Computed values

## trigonal Br6LiRhTl2 in P-3m1
r²SCAN+rVV10 results
theoretical energy gap: 1.58 eV

## monoclinic InS4Tl2U in P2/m
r²SCAN+rVV10 results
net magnetization: 0.35 μB/atom

## hexagonal FeO3Sc in P6_3/mmc
r²SCAN+U results
linear pressure coefficient of E_g: -4.5 meV/GPa
theoretical dE_g/d ln V: 0.87 eV
theoretical dE_g^dir/d ln V: 0.97 eV
d ln M/d ln V: 0.11
bulk modulus B: 192 GPa

## orthorhombic LaPd2Sn3 in Pbcm
r2SCAN results
lanthanum 5d occupation number per atom: 2.1
band center ε_5d − E_F of occupied La states: -2.33 eV
lanthanum 4f occupation number per atom: 0.2
band center ε_4f − E_F of occupied La states: -1.69 eV
palladium 4d occupation number per atom: 9.3
band center ε_4d − E_F of occupied Pd states: -3.53 eV

## OsBr4 in Pbca
r²SCAN+rVV10 results
bulk/shear modulus ratio: 1.56
P-wave velocity V_P: 2.28 km s⁻¹
shear-wave speed c_s: 1.34 km s⁻¹
average sound speed v_avg: 1.49 km s⁻¹
Θ_D: 146 K
minimum lattice thermal conductivity κ_min: 0.30 W/(m·K)

## monoclinic CsNpO8V2 in C2/m
r2SCAN results
effective valence band density of states (300 K): 2.4e+20 per cm³
separation of the two highest valence bands in the VBM spin channel: 0.47 eV
magnitude of the VBM offset between spin channels: 1.66 eV

## Sr2Cr2O5N in P4/mmm
r²SCAN+U results
average Bader charge of Sr: 1.62 e
average Bader charge of Cr: 2.02 e
average Bader charge of O: -1.24 e
average Bader charge of N: -1.08 e

## SrPt4ZnSb in R-3
r2SCAN results
interband ε_2 at 0.5 eV: 56
interband ε_2 at 0.75 eV: 52
interband ε_2 at 1 eV: 40
interband ε_2 at 1.25 eV: 37
interband ε_2 at 1.5 eV: 31
interband ε_2 at 2 eV: 27

## trigonal Al3Ru4Sc2 in P-3m1
r2SCAN results
orbital-resolved DOS at E_F for Sc 3d (eV⁻¹ per Sc atom): 0.38
orbital-resolved DOS at E_F for Ru 4d (eV⁻¹ per Ru atom): 0.49
orbital-resolved DOS at E_F for Al 3p (eV⁻¹ per Al atom): 0.27

## monoclinic Mo3Nb2W6 in C2/m
r2SCAN results
bulk modulus: 277 GPa

## trigonal Br6CsLiZr in P-31c
HSE06 results
theoretical minimum direct energy gap: 4.10 eV
theoretical band gap including spin-orbit coupling: 3.91 eV
theoretical direct gap E_g,dir with spin-orbit coupling included: 3.91 eV

## orthorhombic Sn2Sr5 in Ibam
r2SCAN results
volume per atom: 38.8 Å³ per atom